Relaxed structures from a DFT study of F on O's site next to a vacancy of O in HfSiO4 (I41/amd)

They can include metastable forms, forms that only their symmetry keeps from distorting, and reference structures, such as a clean host or a free molecule. Many lattices were held, and may come from another functional. Learned potentials proposed many of the starting structures, and made any amorphous part.

A supercell with the defect (1 F, 16 Hf, 62 O and 16 Si atoms, charge -1), relaxed in r2SCAN:
95
Lattice="-6.5812 -6.5812 -5.9708 -6.5812 6.5812 5.9708 -6.5812 6.5812 -5.9708" pbc="T T T"
O -13.24 0.397 -10.755
Si -13.17 1.623 -9.698
O -11.965 1.613 -8.609
O -14.384 1.661 -8.622
Hf -9.871 1.654 -8.229
O -9.871 -2.849 -7.811
O -9.871 -0.422 -7.794
O -9.871 3.737 -7.789
O -16.452 3.762 -7.796
O -13.16 3.708 -7.138
Si -9.871 -1.646 -6.722
Hf -13.158 1.635 -6.713
Si -9.871 4.945 -6.711
Si -16.452 4.984 -6.723
O -11.088 1.689 -6.279
O -8.654 1.689 -6.279
O -11.093 -1.651 -5.651
O -8.649 -1.651 -5.651
O -17.671 4.96 -5.65
O -15.234 4.961 -5.65
O -11.086 4.922 -5.63
O -8.657 4.923 -5.63
Hf -6.538 -1.669 -5.236
Si -9.871 1.688 -5.197
Hf -13.15 4.928 -5.225
Hf -6.592 4.928 -5.226
O -6.564 -3.752 -4.811
O -13.164 0.423 -4.808
O -6.578 0.423 -4.809
O -13.164 2.856 -4.803
O -6.577 2.856 -4.803
O -13.083 6.978 -4.784
O -9.872 0.436 -4.175
O -9.872 7.036 -4.153
O -16.453 7.078 -4.157
O -9.871 2.879 -4.066
Hf -9.871 -1.606 -3.754
Hf -16.452 5.013 -3.751
Si -13.154 1.638 -3.729
Si -6.588 1.638 -3.73
Hf -9.871 4.964 -3.68
Si -13.154 8.204 -3.728
O -7.787 -1.658 -3.323
O -5.359 -1.648 -3.329
O -14.367 4.941 -3.319
O -11.931 4.918 -3.287
O -7.811 4.918 -3.287
O -5.375 4.941 -3.319
O -14.374 1.627 -2.662
O -5.368 1.627 -2.662
O -11.941 8.244 -2.651
O -11.937 1.661 -2.649
O -7.806 1.66 -2.65
O -14.359 8.195 -2.639
Hf -3.29 1.659 -2.253
Hf -9.871 8.307 -2.254
Si -6.572 -1.662 -2.249
Si -13.158 4.922 -2.231
Si -6.584 4.922 -2.231
Hf -9.871 1.68 -2.148
O -9.871 -0.419 -1.872
F -9.873 6.28 -1.896
O -3.29 -0.414 -1.815
O -6.539 -0.456 -1.168
O -13.169 3.697 -1.167
O -6.574 3.697 -1.167
O -13.15 6.137 -1.155
O -6.592 6.137 -1.154
O -13.164 10.289 -1.167
Hf -13.168 1.608 -0.742
Hf -6.574 1.608 -0.742
Si -9.871 4.032 -0.659
Hf -13.166 8.217 -0.743
O -11.173 1.355 -0.295
O -8.569 1.357 -0.295
O -4.5 1.664 -0.339
O -2.08 1.664 -0.338
O -11.085 8.244 -0.344
O -8.657 8.243 -0.344
O -11.08 4.772 0.3
O -8.662 4.771 0.3
Si -9.871 1.775 0.647
Si -3.29 1.661 0.74
Hf -6.622 4.912 0.735
Si -9.871 8.235 0.735
O -6.595 2.829 1.159
O -3.29 2.881 1.818
O -9.871 7.011 1.8
O -9.871 9.455 1.812
O -9.872 2.85 1.913
Hf -9.871 4.933 2.201
O -7.802 4.933 2.642
O -5.374 4.924 2.648
Si -6.589 4.919 3.722
O -6.623 6.125 4.803

A supercell with the defect (1 F, 16 Hf, 62 O and 16 Si atoms, charge -1), relaxed in HSE06:
95
Lattice="-6.5812 -6.5812 -5.9708 -6.5812 6.5812 5.9708 -6.5812 6.5812 -5.9708" pbc="T T T"
O -13.228 0.402 -10.759
Si -13.168 1.623 -9.699
O -11.971 1.614 -8.602
O -14.383 1.658 -8.624
Hf -9.871 1.656 -8.236
O -9.871 -2.844 -7.812
O -9.871 -0.424 -7.803
O -9.871 3.739 -7.774
O -16.452 3.751 -7.799
O -13.164 3.711 -7.133
Si -9.871 -1.643 -6.725
Hf -13.16 1.635 -6.714
Si -9.871 4.949 -6.704
Si -16.452 4.969 -6.722
O -11.088 1.678 -6.275
O -8.654 1.679 -6.275
O -11.088 -1.644 -5.649
O -8.655 -1.644 -5.648
O -11.083 4.927 -5.621
O -8.66 4.927 -5.621
O -17.668 4.958 -5.649
O -15.237 4.958 -5.649
Hf -6.532 -1.668 -5.233
Si -9.871 1.686 -5.2
Hf -13.151 4.93 -5.224
Hf -6.591 4.93 -5.224
O -6.559 -3.753 -4.813
O -13.173 0.426 -4.813
O -6.569 0.426 -4.813
O -13.168 2.855 -4.807
O -6.574 2.855 -4.807
O -13.095 6.983 -4.789
O -9.871 0.449 -4.152
O -9.871 7.033 -4.156
O -16.452 7.099 -4.171
O -9.871 2.875 -4.068
Hf -9.871 -1.622 -3.76
Hf -16.452 5.032 -3.757
Si -13.161 1.638 -3.735
Si -6.581 1.639 -3.734
Hf -9.871 4.958 -3.682
Si -13.156 8.204 -3.728
O -7.787 -1.659 -3.324
O -5.364 -1.644 -3.321
O -14.363 4.946 -3.321
O -11.932 4.918 -3.289
O -7.81 4.918 -3.29
O -5.38 4.945 -3.32
O -14.373 1.63 -2.659
O -5.37 1.63 -2.659
O -11.942 1.651 -2.662
O -7.801 1.651 -2.661
O -11.941 8.239 -2.653
O -14.353 8.194 -2.631
Hf -3.29 1.665 -2.253
Hf -9.871 8.296 -2.254
Si -6.576 -1.662 -2.245
Hf -9.871 1.628 -2.188
Si -13.156 4.924 -2.23
Si -6.586 4.924 -2.23
O -9.871 -0.443 -1.879
F -9.87 6.266 -1.907
O -3.29 -0.414 -1.811
O -6.545 -0.458 -1.163
O -13.164 3.701 -1.165
O -6.58 3.701 -1.165
O -13.148 6.135 -1.151
O -6.594 6.135 -1.152
O -13.16 10.292 -1.162
Hf -13.16 1.609 -0.747
Hf -6.582 1.609 -0.746
Hf -13.163 8.216 -0.743
Si -9.871 4.004 -0.607
O -11.162 1.368 -0.328
O -8.58 1.367 -0.328
O -4.5 1.663 -0.34
O -2.08 1.663 -0.34
O -11.081 8.24 -0.347
O -8.661 8.24 -0.347
O -11.08 4.782 0.325
O -8.663 4.783 0.324
Si -9.871 1.83 0.627
Si -3.29 1.656 0.736
Hf -6.629 4.913 0.738
Si -9.871 8.237 0.737
O -6.604 2.828 1.158
O -3.29 2.872 1.818
O -9.871 7.021 1.81
O -9.871 9.458 1.811
O -9.871 2.854 1.949
Hf -9.871 4.937 2.217
O -7.797 4.938 2.65
O -5.375 4.922 2.646
Si -6.585 4.919 3.725
O -6.617 6.123 4.808

A supercell with the defect (1 F, 16 Hf, 62 O and 16 Si atoms, charge -1), relaxed in PBEsol:
95
Lattice="-6.5812 -6.5812 -5.9708 -6.5812 6.5812 5.9708 -6.5812 6.5812 -5.9708" pbc="T T T"
O -13.236 0.397 -10.766
Si -13.168 1.623 -9.698
O -11.964 1.613 -8.596
O -14.386 1.658 -8.613
Hf -9.871 1.656 -8.228
O -9.871 -2.848 -7.821
O -9.871 -0.418 -7.807
O -16.452 3.749 -7.807
O -9.871 3.734 -7.788
O -13.161 3.706 -7.127
Si -9.871 -1.644 -6.723
Hf -13.159 1.635 -6.714
Si -9.871 4.948 -6.708
Si -16.452 4.974 -6.724
O -11.091 1.684 -6.285
O -8.651 1.684 -6.285
O -11.095 -1.648 -5.641
O -8.648 -1.648 -5.64
O -11.086 4.925 -5.615
O -8.657 4.925 -5.614
O -17.674 4.96 -5.643
O -15.231 4.959 -5.643
Hf -6.534 -1.667 -5.235
Si -9.871 1.69 -5.197
Hf -13.152 4.929 -5.225
Hf -6.591 4.929 -5.225
O -6.56 -3.748 -4.82
O -13.17 0.421 -4.82
O -6.573 0.421 -4.82
O -13.168 2.859 -4.814
O -6.574 2.859 -4.814
O -13.087 6.978 -4.795
O -16.452 7.09 -4.163
O -9.871 0.443 -4.15
O -9.871 2.882 -4.056
O -9.871 7.03 -4.14
Hf -9.871 -1.619 -3.756
Hf -16.452 5.027 -3.755
Si -13.159 1.638 -3.733
Si -6.584 1.638 -3.733
Hf -9.871 4.962 -3.688
Si -13.156 8.204 -3.727
O -7.79 -1.658 -3.332
O -5.357 -1.643 -3.334
O -14.369 4.946 -3.33
O -11.927 4.916 -3.296
O -7.815 4.916 -3.296
O -5.373 4.946 -3.33
O -14.378 1.629 -2.652
O -5.365 1.628 -2.652
O -11.935 1.656 -2.65
O -7.807 1.656 -2.65
O -14.36 8.194 -2.625
O -11.937 8.238 -2.643
Hf -3.29 1.663 -2.252
Si -6.573 -1.662 -2.247
Hf -9.871 1.65 -2.177
Si -13.159 4.924 -2.231
Si -6.584 4.924 -2.231
Hf -9.871 8.289 -2.248
O -9.871 -0.43 -1.887
F -9.87 6.247 -1.894
O -3.29 -0.41 -1.822
O -6.538 -0.454 -1.157
O -13.169 3.696 -1.159
O -6.575 3.696 -1.159
O -13.163 10.287 -1.156
O -13.151 6.14 -1.145
O -6.591 6.141 -1.146
Hf -13.163 1.61 -0.745
Hf -6.58 1.61 -0.745
Hf -13.165 8.216 -0.743
Si -9.871 4.007 -0.634
O -11.085 8.239 -0.354
O -8.657 8.24 -0.354
O -11.169 1.356 -0.323
O -8.574 1.355 -0.323
O -4.503 1.663 -0.345
O -2.077 1.663 -0.346
O -11.082 4.781 0.315
O -8.661 4.781 0.315
Si -9.871 1.814 0.634
Si -3.29 1.657 0.74
Hf -6.627 4.914 0.736
Si -9.871 8.241 0.739
O -6.603 2.833 1.151
O -3.29 2.877 1.83
O -9.871 7.017 1.816
O -9.871 9.467 1.82
O -9.872 2.858 1.946
Hf -9.871 4.937 2.208
O -7.804 4.939 2.637
O -5.371 4.923 2.638
Si -6.588 4.92 3.723
O -6.623 6.128 4.814

A supercell with the defect (1 F, 16 Hf, 62 O and 16 Si atoms, charge -1), relaxed in RPBE:
95
Lattice="-6.5812 -6.5812 -5.9708 -6.5812 6.5812 5.9708 -6.5812 6.5812 -5.9708" pbc="T T T"
O -13.253 0.391 -10.752
Si -13.172 1.624 -9.697
O -11.958 1.612 -8.612
O -14.389 1.66 -8.618
Hf -9.871 1.655 -8.229
O -9.871 -2.854 -7.811
O -9.871 -0.415 -7.79
O -9.871 3.731 -7.796
O -16.452 3.756 -7.795
O -13.157 3.704 -7.141
Si -9.871 -1.647 -6.72
Hf -13.156 1.636 -6.713
Si -9.871 4.943 -6.713
Si -16.452 4.991 -6.728
O -11.093 1.694 -6.281
O -8.65 1.694 -6.28
O -11.1 -1.656 -5.651
O -8.642 -1.656 -5.651
O -17.677 4.962 -5.654
O -15.227 4.962 -5.653
O -11.089 4.917 -5.628
O -8.653 4.916 -5.628
Hf -6.539 -1.667 -5.239
Si -9.871 1.685 -5.197
Hf -13.15 4.928 -5.228
Hf -6.592 4.928 -5.228
O -6.564 -3.744 -4.809
O -13.16 0.418 -4.807
O -6.582 0.418 -4.807
O -13.167 2.863 -4.803
O -6.575 2.863 -4.802
O -13.071 6.973 -4.781
O -9.871 0.426 -4.185
O -16.452 7.076 -4.158
O -9.871 2.882 -4.065
O -9.871 7.022 -4.139
Hf -9.871 -1.606 -3.751
Hf -16.452 5.017 -3.753
Si -13.152 1.64 -3.729
Si -6.591 1.64 -3.728
Hf -9.871 4.951 -3.674
Si -13.152 8.205 -3.727
O -7.79 -1.658 -3.324
O -5.35 -1.645 -3.336
O -14.373 4.946 -3.321
O -11.923 4.91 -3.279
O -7.819 4.909 -3.28
O -5.369 4.946 -3.321
O -14.38 1.625 -2.663
O -5.362 1.625 -2.663
O -11.929 1.67 -2.648
O -7.813 1.67 -2.648
O -14.365 8.193 -2.641
O -11.935 8.241 -2.647
Si -6.568 -1.661 -2.252
Hf -3.29 1.658 -2.25
Si -13.162 4.923 -2.23
Si -6.58 4.923 -2.23
Hf -9.871 8.297 -2.243
Hf -9.871 1.714 -2.137
O -9.871 -0.406 -1.876
F -9.87 6.25 -1.855
O -3.29 -0.41 -1.816
O -6.532 -0.448 -1.171
O -13.179 3.691 -1.169
O -6.564 3.691 -1.169
O -13.153 6.145 -1.155
O -6.589 6.145 -1.156
O -13.167 10.285 -1.17
Hf -13.17 1.611 -0.741
Hf -6.572 1.611 -0.741
Si -9.871 4.031 -0.683
Hf -13.167 8.217 -0.742
O -11.182 1.346 -0.286
O -8.56 1.346 -0.285
O -4.504 1.66 -0.333
O -2.076 1.66 -0.333
O -11.091 8.243 -0.341
O -8.651 8.243 -0.341
O -11.083 4.78 0.274
O -8.659 4.779 0.274
Si -9.871 1.777 0.643
Si -3.29 1.654 0.749
Hf -6.622 4.914 0.732
Si -9.871 8.241 0.739
O -6.598 2.837 1.162
O -3.29 2.881 1.824
O -9.871 7.007 1.798
O -9.871 9.466 1.813
O -9.872 2.859 1.903
Hf -9.871 4.936 2.188
O -7.811 4.937 2.635
O -5.371 4.923 2.647
Si -6.593 4.92 3.719
O -6.629 6.133 4.8
